Simulation summary

r2SCAN+SOC predicts that KCu2TaSe4 (space group Ama2) has a valence spin splitting of 0.00 meV and a conduction spin splitting of 22 meV.